Q: What does r²SCAN give for Y2AgCuO4 (P-6m2, hexagonal)?
A: The energy separation ΔE to the next valence band is 0.21 eV.

Task: estimate the r²SCAN+rVV10 shifted to the HSE06 gap result for C15H8F3NO2 (Cc, monoclinic).
Answer: nc(589 nm) 1.61, refractive index n along [010] at λ = 589 nm 1.87 and n(589 nm) for E ⊥ bc 1.98

Q: What does r²SCAN give for Ag2GaAl4 (R-3m, rhombohedral)?
A: The imaginary part of the interband dielectric function at 0.5 eV is 158, the imaginary part of the interband dielectric function at 0.75 eV is 84, the imaginary part of the interband dielectric function at 1 eV is 53, the imaginary part of the interband dielectric function at 1.25 eV is 42, the imaginary part of the interband dielectric function at 1.5 eV is 48 and the imaginary part of the interband dielectric function at 2 eV is 24.

Q: What does r²SCAN give for Sc2ZnAl3 (P63/mmc, hexagonal)?
A: The μ0M is 0.069 T and the spin polarization at the Fermi level is 12 %.

Task: estimate the r²SCAN result for Na14Al4O13 (P21/c).
Answer: valence-band hole effective mass at an angle of 2° to the reciprocal axis c* 5.6 m_0 and hole effective mass mh* at 2° from [100] 22 m_0

Q: What does r²SCAN+U give for LiFe2F6 (P42/mnm)?
A: The ratio of bulk modulus to shear modulus is 2.23, the longitudinal sound velocity vL is 6.02 km/s, the vt is 3.19 km/s, the mean sound velocity vm is 3.56 km/s, the T_Debye is 477 K and the minimum lattice thermal conductivity κ_min is 1.4 W/m·K.

Task: estimate the r²SCAN+rVV10 result for C16H13Cl2P (P-1, triclinic).
Answer: electron DOS effective mass 3.3 m_0, conduction band effective density of states Nc at room temperature 1.5e+20 per cm³, energy distance from the lowest conduction band to the next 0.42 eV, effective hole mass 4.5 m_0, hole DOS effective mass 4.4 m_0 and Nv at room temperature 2.3e+20 per cm³

Task: estimate the r²SCAN result for BaPd2Si2 (C2/m, monoclinic).
Answer: minimum Pd–Si interatomic distance 2.41 Å and minimum Ba–Pd interatomic distance 3.40 Å

Task: estimate the r²SCAN+rVV10 shifted to the HSE06 gap result for Rb2Tl2SnCl6 (C2/m, monoclinic).
Answer: principal refractive index at 589 nm (axis inclined 32° to c) 1.91, refractive index n along [010] at λ = 589 nm 1.98 and n(589 nm) at 52° from the a axis 1.98

Task: estimate the r²SCAN+rVV10 result for C12H32Se2Si4 (P-1, triclinic).
Answer: mean Si Bader volume 8.8 Å³, mean C Bader volume 14.0 Å³, mean H Bader volume 7.2 Å³ and mean Se Bader volume 29.8 Å³

Q: What does r²SCAN+rVV10 give for Cs2NaAuBr6 (I4/mmm, tetragonal)?
A: The formation energy is -1.26 eV/atom.

Task: estimate the r²SCAN result for Mg8In3Ga2 (Cmmm, orthorhombic).
Answer: reflectivity at 450 nm 72 %, reflectivity at 550 nm 68 %, reflectivity at 633 nm 63 % and reflectivity at 650 nm 63 %

Q: What does r²SCAN+rVV10 give for RbPaF6 (Cmme, orthorhombic)?
A: The conduction-band effective mass is 8.60 m_0.

Q: What does r²SCAN+rVV10 give for C18H10F4I2OS (P-1)?
A: The main component Vzz of the EFG tensor at O is 16.5 ×10²¹ V/m², the EFG asymmetry (O) is 0.30, the O quadrupolar coupling constant CQ (absolute value) is 10.2 MHz, the highest NQR transition frequency for O is 3.02 MHz, the main component Vzz of the EFG tensor at S is -19.3 ×10²¹ V/m² and the EFG asymmetry (S) is 0.28.

Q: What does r²SCAN give for Ba4Lu6O13 (Iba2, orthorhombic)?
A: The occupation n_5p per Ba atom is 5.9, the barycentre of the filled part of the Ba 5p band referenced to the valence band edge Ev is -11.67 eV, the occupation n_5d per Lu atom is 1.3, the barycentre of the filled part of the Lu 5d band referenced to the valence band edge Ev is -3.15 eV, the occupation n_4f per Lu atom is 14 and the barycentre of the filled part of the Lu 4f band referenced to the valence band edge Ev is -2.65 eV.

Task: estimate the r²SCAN+rVV10 result for Tl2Hg3Br8 (C2/m, monoclinic).
Answer: formation energy -0.64 eV/atom

Q: What does r²SCAN+rVV10 give for CdGaIBr4 (C2/m, monoclinic)?
A: The main component Vzz of the EFG tensor at Cd is -2.71 ×10²¹ V/m², the EFG asymmetry (Cd) is 0.86, the main component Vzz of the EFG tensor at Ga is -8.15 ×10²¹ V/m², the EFG asymmetry (Ga) is 0.70, the Ga quadrupolar coupling constant CQ (absolute value) is 33.7 MHz and the highest NQR transition frequency for Ga is 18.2 MHz.

Task: estimate the r²SCAN result for La2MgO2Se2 (P-4m2, tetragonal).
Answer: Mg quadrupolar coupling constant CQ (absolute value) 1.80 MHz, highest NQR transition frequency for Mg 0.539 MHz, main component Vzz of the EFG tensor at Se -8.06 ×10²¹ V/m² and EFG asymmetry (Se) 0.90

Q: What does r²SCAN+rVV10 give for antarcticite (CaCl2·6H2O)?
A: The occupation n_2p per O atom is 5.1, the barycentre of the filled part of the O 2p band referenced to the valence band edge Ev is -3.77 eV, the occupation n_1s per H atom is 0.4, the barycentre of the filled part of the H 1s band referenced to the valence band edge Ev is -6.58 eV, the occupation n_3p per Cl atom is 5.6 and the barycentre of the filled part of the Cl 3p band referenced to the valence band edge Ev is -0.73 eV.

Q: What does r²SCAN give for PtAs2 (platinum diarsenide) (Pnnm, orthorhombic)?
A: The imaginary part of the interband dielectric function at 3 eV is 25 and the imaginary part of the interband dielectric function at 5 eV is 10.

Task: estimate the r²SCAN result for Lu2CTe (P63/mmc, hexagonal).
Answer: plasma frequency 2.08 eV, RMS Fermi velocity 5.35 ×10⁵ m/s, resistivity–mean free path product (ρλ) 63.6 ×10⁻¹⁶ Ω m², minimum plasma frequency 1.40 eV, max. plasma freq. 2.35 eV and ρλ product along the best axis 51.6 ×10⁻¹⁶ Ω m²

Q: What does r²SCAN+rVV10 give for K2AgSnBr6 (I4/m, tetragonal)?
A: The Ag 4d contribution to N(EF) in states per eV per Ag atom is 0.11, the Sn 5s contribution to N(EF) in states per eV per Sn atom is 0.51, the Sn 5p contribution to N(EF) in states per eV per Sn atom is 0.027 and the Br 4p contribution to N(EF) in states per eV per Br atom is 0.16.

Task: estimate the r²SCAN result for HfNbCAs (P63mc, hexagonal).
Answer: minimum Nb–C interatomic distance 2.27 Å, minimum Hf–C interatomic distance 2.28 Å and minimum Nb–As interatomic distance 2.64 Å

Q: What does r²SCAN+U give for NiNb2O6 (nickel(II) niobate) (P1, triclinic)?
A: The linear pressure coefficient of Eg is -22.8 meV/GPa, the calculated dE_g/d ln V is 3.63 eV, the fractional change in magnetic moment per fractional change in volume is 0.07 and the bulk modulus B is 159 GPa.